* AgRbSn2O3 (R-3m, no. 166): hybrid DFT (HSE06) calculated electronic band gap 1.3 eV
* RhGe2 (Fm-3m, no. 225): WC calculated electronic band gap 0.0 eV